Calculated properties

When interstitial H near the interface of amorphous Al2O3 on amorphous Si3N4 (0.5 Å into the amorphous Al2O3 from interface 2, bonded to 1 O at charge +1, bonded to 2 Al at charge -1) is calculated with HISS (remark: one site in one model; the H stays a proton, with its electrons on the stack's own atoms; its depth differs with its charge; the same calculation in HSE06 missed its lab check), the effective correlation energy U (charge 0) is -1.38 eV.
We ran r2SCAN+rVV10 on the band of the bend of OH bonded to Si (mixed with the Si-O stretch of O bonded to B and Si; Si-O stretch of OH bonded to Si; 2 modes per cell) at the reacting site after the step O-H* + BCl3 → O-BCl2* + HCl on SiO2(101) (α-cristobalite, 4.9 single silanols/nm²) (1.6 nm² cell) (remark: such values missed their lab check in r2SCAN+rVV10; the product may have lower forms) and found that its harmonic wavenumber (intensity-weighted mean) is 875 cm-1.
When a surface Pt atom (bonded to 9 Pt, and to Al of the adsorbate; 0.1 Å above the adsorbate-free surface's top heavy atom; one of 2 alike) beside the adsorbed product of the step AlCl3 → AlCl2* + Cl* on adsorbate-free Pt (111) facet (coverage 0.94 per nm²) is calculated with RPBE ΔSCF on r2SCAN+rVV10 geometries (remark: its lab check passed, but had no case like this; the program warned about the relaxation's electronic state; the product may have lower forms), the core-level Pt 4f7/2 binding energy (from the Fermi level, calibrated to one measured line) is 71.11 eV and the core-level Pt 4f7/2 binding-energy shift (relative to the substrate's own line) is 0.05 eV.
We ran LAK ΔSCF on r2SCAN geometries on an O atom (of a hydroxyl; neighbours Zn at 2.00 Å (which has 4 O), Zn at 2.03 Å (3 O), Zn at 2.05 Å (4 O); H at 0.998 Å; 1.0 Å from the defect) at interstitial H (charge -1; as a hydroxyl; nearest metals Zn at 2.4 Å, Zn at 2.4 Å, Zn at 2.4 Å, Zn at 2.7 Å and Ga at 2.9 Å) in amorphous oxide of Ga and Zn in the atomic ratio 1:2 (remark: a learned potential made the glass; it may ionize in a larger cell; metals trap two of the electrons, and in HSE06 such forms are almost never as stable as charge +1; includes a lasting rearrangement of the glass; without the cell's charged background, about 0.2 eV higher per unit of positive charge) and found that its core-level O 1s binding-energy shift (relative to its element's mean in the defect-free film) is 0.98 eV.
We ran PBE0-D3(BJ)//ωB97X-D3(BJ) on the gas-phase silylation Pt(CH3)2(CO)2 + Si2H6 → Pt(SiH3)(CH3)(CO)2 + SiH3CH3 (remark: not checked against measurements) and found that its reaction enthalpy at 298 K is -80.1 kJ/mol.
When a Ga atom (neighbours O at 1.82, 1.87, 1.94 and 1.99 Å; nearest metal Ga at 2.91 Å; 2.08 Å from the defect) at an O vacancy with one H 2.7 Å away (charge 0; as H on metal; the missing O was bonded to 2 In and 2 Ga; the metals nearest to the vacant site are In at 1.9 Å, Ga at 2.1 Å, In at 2.2 Å, Ga at 2.5 Å and Ga at 3.6 Å) in amorphous oxide of In and Ga in the atomic ratio 2:1 is calculated with r²SCAN (remark: not checked against measurements; a learned potential made the glass; this method's Ga and In couplings were 30 to 70% too small in two measured radicals; the isotropic part lacks core polarization; this form is never the stable one in HSE06), the isotropic ⁶⁹Ga hyperfine coupling is 599 MHz, the principal ⁶⁹Ga hyperfine value (smallest in size) is 567 MHz, the principal ⁶⁹Ga hyperfine value (middle in size) is 568 MHz and the principal ⁶⁹Ga hyperfine value (largest in size) is 662 MHz.
We ran PBE0-D3(BJ)//ωB97X-D3(BJ) on the vapor-phase ligand metathesis of WH(O)2Cl with AlH3 giving WH2(O)2 and AlH2Cl (remark: not checked against measurements) and found that its transition-state enthalpy at 298 K (relative to the separated reactants, singlet path, step 2 of 2) is -125.2 kJ/mol.
When the complex formed by the C self-interstitial and antisite C on the Si sublattice in 4H-SiC (in its lowest form at each charge) is calculated with HSE (remark: not checked against measurements), the change in formation energy at a hydrostatic volume change of -1.5% (charge +2, Fermi level at the valence band top) is 6 meV, the change in formation energy at a hydrostatic volume change of +1.5% (charge +2, Fermi level at the valence band top) is -6 meV, the change in formation energy at -2% biaxial strain in the (001) plane (charge +2, Fermi level at the valence band top) is 147 meV, the change in formation energy at +2% biaxial strain in the (001) plane (charge +2, Fermi level at the valence band top) is 135 meV, the change in formation energy at -1% strain under uniaxial stress along [100] in the most favourable orientation (charge +2, Fermi level at the valence band top) is -15 meV and the change in formation energy at +1% strain under uniaxial stress along [100] in the most favourable orientation (charge +2, Fermi level at the valence band top) is -12 meV.
When a self-supporting film (orientation (111), thickness 1.12 nm) of RuAl [Pm-3m, no. 221] (13 atomic layers, both faces Al-terminated, with 6.5 O atoms/nm² adsorbed in an ordered layer on the top face, 300 K, current along [1-21]) is calculated with r²SCAN (remark: not checked against measurements), the ballistic conductance per width is 7.98 G₀/nm, the ballistic conductance per cross-sectional area is 0.552 ×10¹⁵ S/m², the ratio to the bulk's ballistic conductance per area is 0.404, the ratio to the bulk's conductivity (at the same constant relaxation time) is 0.152 and the ratio to the clean film's ballistic conductance (along the same crystal direction) is 0.787.
We ran RPBE//rev-vdW-DF2 on the reaction CH3CH2I* → CH3CHI* + H* on Rh(111) precovered with 9.9 F per nm² (1.01 nm² cell) (remark: an adsorbed state may be short-lived) and found that its reverse activation barrier from the separately adsorbed products is 0.45 eV.
We ran DD-PBE0 on HSE06 geometries on Al on C's site next to Be on C's site in C [Fd-3m] (charge +1, spin 1, about C3v symmetry, nucleus: C with 3 C at 1.51 to 1.58 Å, 1 Be at 1.66 Å and 1 Al at 2.14 Å, 3.02 Å from the atom with the most spin, mean of 3 alike) and found that its isotropic ¹³C hyperfine coupling a is 3.92 MHz, its axial ¹³C hyperfine coupling b (A∥ = a + 2b) is 2.41 MHz and its net spin on the atom (in its Voronoi cell) is 0.036 electrons.
When Ar trapped at a vacancy of Si in Ti5Si3 [P63/mcm] (Ar next to 8 Ti) is calculated with r²SCAN, the shortest Ar-Ti distance is 2.44 Å and the distance of Ar from the nearest ideal Si site (a vacated one) is 0.38 Å.
We ran HSE on W on Ge's site next to a vacancy of Ge in rutile GeO2 [P42/mnm] (in the lowest form on its migration path) (remark: not checked against measurements) and found that its relaxation volume (charge -2, Fermi level at the valence band top) is 11.5 Å³ and its relaxation volume (charge -2, Fermi level at the conduction band bottom) is -5.4 Å³.
When Al(CH3)2Cl adsorbed on Al-terminated θ-CuAl2(001) precovered with 1.1 iPr-amd per nm² (1.83 nm² cell, iPr-amd: N,N'-diisopropylacetamidinate) is calculated with rev-vdW-DF2 (remark: this method missed its lab check on clean surfaces; the clean surface's cell may differ in width), the change in adsorption energy from the clean surface (positive if weaker) is -0.03 eV.
When an isolated slab with 6 metal-atom layers built from bulk ferroelectric Pca21 ZrO2 in the (100) orientation (polar axis c, 1×2 cell, bare, doped with 1 N for O and 1 F for O per 51 Å² cell, dopants in the outermost cation layer) is calculated with r2SCAN on r2SCAN+rVV10 geometries (remark: the same calculation in r2SCAN+rVV10 missed its lab check; the doped film is only metastable with the dopants in the middle), the segregation energy from the film's middle (negative if favorable) is -0.790 eV per N.
When an O atom (bonded to 2 In and 1 Zn; 3.98 Å from the defect) at interstitial H (charge +1; as a hydroxyl; nearest metals Zn at 2.4 Å, Zn at 2.4 Å, Zn at 2.7 Å, In at 2.8 Å and Ga at 2.9 Å) in amorphous InGaZnO4 with a low mass density of 5.24 g cm⁻³ is calculated with r²SCAN (remark: such values missed their lab check; a learned potential made the glass; includes a lasting rearrangement of the glass), the quadrupole coupling C_Q of ¹⁷O is 5.15 MHz and the field-gradient asymmetry η is 0.34.
When a Pt-for-Al substitution in Ga3AlP4 [P-43m, no. 215] (an ordered alloy) is calculated with HSE (remark: spin-orbit coupling matters here, and is left out; less sure for a partly filled d or f shell; a lower state may be missing), the transition level above valence band (-1/-2) is 1.68 eV and the transition level below conduction band (-1/-2) is 0.61 eV.
When the reaction Ni(dmap)* → Ni(CH3N(CH3)CH2C(CH3)O)* + H* on Al-terminated NiAl(100) (dmap: 1-dimethylamino-2-propoxide) is calculated with RPBE//rev-vdW-DF2 (remark: the barrier may be too low, as DFT didn't follow the whole path), the activation barrier from the adsorbed reactant is 1.38 eV.
When a Ga atom (bonded to 4 O; 3.78 Å from the defect) at interstitial H (charge +1; as a hydroxyl; nearest metals Ga at 2.4 Å, Ga at 2.4 Å, Zn at 2.5 Å, Zn at 2.6 Å and Zn at 2.9 Å) in amorphous oxide of Ga and Zn in the atomic ratio 1:1 is calculated with r²SCAN (remark: not checked against measurements; a learned potential made the glass; without the cell's charged background, about 0.2 eV higher per unit of positive charge; with the core hole its sign may differ), the initial-state Ga 1s binding-energy shift (relative to its element's mean in the defect-free film) is -0.14 eV and the initial-state Ga 1s binding-energy shift (relative to the same atom without the defect) is 0.02 eV.
We ran r2SCAN+rVV10 on a parallel bilayer of MoSi2N4 sliding from AbBcBbA BcCaCcB to AbBcBbA CaAbAaC stacking (under a vertical pressure of 2 GPa, sites lettered from the bottom, anions in capitals) (remark: not checked against measurements) and found that its energy of a shear domain wall (Frenkel-Kontorova model) is 2.040 eV/nm, its energy of a tensile domain wall (Frenkel-Kontorova model) is 3.421 eV/nm and its width of a tensile domain wall (Frenkel-Kontorova model) is 9.69 nm.
We ran r²SCAN on an O atom (bonded to 2 In and 1 Zn; to 3 In and 1 Zn without the defect; 3.76 Å from the defect) at interstitial H (charge -1; as a hydroxyl; nearest metals In at 2.6 Å, In at 2.6 Å, Ga at 2.7 Å, Ga at 2.8 Å and Ga at 3.0 Å) in amorphous In-Ga-Zn oxide (In:Ga:Zn = 1:2:1) (remark: such values missed their lab check; a learned potential made the glass; metals trap two of the electrons, and in HSE06 such forms are almost never as stable as charge +1; includes a lasting rearrangement of the glass) and found that its quadrupole coupling C_Q of ¹⁷O is 5.45 MHz and its field-gradient asymmetry η is 0.33.
When a self-supporting film (orientation (0001), thickness 0.72 nm) of TaN [P-6m2, no. 187] (5 atomic layers, both faces Ta-terminated, with 6.7 F atoms/nm² adsorbed in an ordered layer on the top face, in a competing nonmagnetic state) is calculated with r²SCAN (remark: not checked against measurements; functionals differ widely on its moments; not relaxed again in its lowest spin state; another spin state competes; the magnetic state may be spurious), the ballistic conductance per cross-sectional area (300 K, current along [11-20]) is 0.503 ×10¹⁵ S/m² and the ballistic conductance per cross-sectional area (300 K, current along [1-100]) is 0.505 ×10¹⁵ S/m².
We ran r2SCAN+rVV10//rev-vdW-DF2 on the reaction Hf(CpH)Cl* → Hf(CpH)* + Cl* on Hf/N-terminated HfN(100) (remark: the same calculation in rev-vdW-DF2 missed its lab check) and found that its activation barrier from the adsorbed reactant is 0.96 eV.
When a C atom (bonded to H, N and C; one of 2 alike) of intact adsorbed pyridine on C-type (bixbyite) In2O3(111) without adsorbates (coverage 0.56 per nm²) is calculated with r2SCAN ΔSCF on r2SCAN+rVV10 geometries (remark: less sure, as electrons probably drifted into a level that the hole pulls down), the core-level C 1s binding energy (from the vacuum level of the adsorbate-free surface, calibrated to one measured line) is 291.41 eV.
We ran a mean-field microkinetic model on r2SCAN+rVV10//rev-vdW-DF2 (worse than guessing on published processes) on thermal ALD of Ni on Ni(111) using Ni(CH2CHCH2)Cp followed by O2 and then CH3OH (doses: 10 Pa for 2 s then 100 Pa for 10 s then 100 Pa for 10 s, with 5 s purges) (remark: this model missed its lab check; the model has no sink for the precursor's carbon, so any that stays limits growth; no sign that the precursor is stable; saturation is unsure, as dense layers rebuild the surface) and found that its highest temperature of the ALD window (scanned from 50 to 400 °C) is 400 °C.
When the band of the Ru-C stretch of C bonded to three C and Ru (mixed with the antisymmetric Ru-C stretch of CH bonded to two C and Ru; one mode per cell) at the reacting site after the step O-H* + Ru(EtCp)2 → O-Ru(EtCp)* + EtCpH on hydroxylated α-Al2O3(0001) surface with 15.3 bridging OH groups per nm² (1.4 nm² cell) is calculated with GGA-PBEsol (remark: not checked against measurements; the product may have lower forms), the infrared intensity (per cell, field normal to the surface) is 0.0 km/mol.
When interstitial H near the SiO2/GaN(1-100) interface (2.9 Å into the amorphous SiO2 from interface 2, bonded to 1 O at charge +1, bonded to 2 Ga at charge -1) is calculated with r²SCAN (remark: one site in one model; shallow levels aren't counted; its depth differs with its charge), the stable charge across the gap of GaN is 1 e.
When the aqueous cleavage of the In-O bond of In(OH)2(H2O)-OSn(OH)3 (a cluster model of an oxide of In, Ga, Zn or Sn, such as IGZO or ITO) by H2O2 (keeping its O-O bond) (3 further explicit waters, etchant at 1 mol/L, a path on which the metal first binds the new group) is calculated with B3LYP-D4/C-PCM (remark: this method missed its lab check; the metal has fewer neighbors than in many solids, so may react far more easily than its film; the metal may hold too few waters; ωB97M-V's barriers on metals are below measured ones; forms with a further bridge, which can be much lower, were left out), the Gibbs energy rise at 25 °C (between the two points that set ωB97M-V's barrier) is 59.0 kJ/mol.
We ran r²SCAN on an O atom (bonded to 1 In and 2 Ga; 2.64 Å from the defect) at interstitial H (charge -1; as H on metal; nearest metals Ga at 1.8 Å, In at 1.9 Å, In at 3.0 Å, In at 3.6 Å and In at 3.7 Å) in amorphous oxide of In and Ga in the atomic ratio 1:1 (remark: not checked against measurements; a learned potential made the glass; usually not the lowest form at this charge; includes a lasting rearrangement of the glass; without the cell's charged background, about 0.2 eV higher per unit of positive charge; with the core hole its sign may differ) and found that its initial-state O 1s binding-energy shift (relative to its element's mean in the defect-free film) is 0.24 eV and its initial-state O 1s binding-energy shift (relative to the same atom without the defect) is -0.05 eV.
We ran r2SCAN+rVV10//rev-vdW-DF2 on the reaction HfCp2Cl2* → HfCp2Cl* + Cl* on Si-terminated HfSi(210) (axes b < c < a) (remark: this method puts whole depositions too far uphill) and found that its reaction energy (each species adsorbed separately) is 0.12 eV.
We ran r2SCAN with a full core hole on an O atom (neighbours Zn at 2.02 Å (which has 4 O), In at 2.06 Å (5 O), In at 2.16 Å (4 O), In at 2.24 Å (6 O)) in amorphous oxide of In and Zn in the atomic ratio 2:1 (defect-free, quenched sample 1, 1 eV broadening, energy scale calibrated to ZnO's measured peak) (remark: not checked against measurements; a learned potential made the glass) and found that its peak cross-section of the O K-edge absorption (1st of 3 peaks) is 0.66 Mb, its peak cross-section of the O K-edge absorption (2nd of 3 peaks) is 1.17 Mb and its peak cross-section of the O K-edge absorption (3rd of 3 peaks) is 0.78 Mb.
When a C atom (in C12H10Co2O6; bonded to O and 2 Co) of reacted dicobalt hexacarbonyl tert-butylacetylene (rearranged) on bare, unpassivated (-111) surface of the monoclinic polymorph of HfO2 (coverage 0.76 per nm²) is calculated with r2SCAN+rVV10 (remark: other products may be lower), the bond length C-O is 1.17 Å, the shortest bond length C-Co is 1.74 Å, the longest bond length C-Co is 2.24 Å and the height above the adsorbate-free surface's top heavy atom is 2.1 Å.